We ran r²SCAN on the (10-11) surface of Y5Sn3 (P63/mcm) (ending in Y over Sn) and found that its surface energy σ is 1.16 J m⁻².
When the (001) surface of Ca2Zn3Ga (Cm) (ending in CaZn over Ga) is calculated with r²SCAN, the E$_{vac}$ − E$_F$ is 2.78 eV.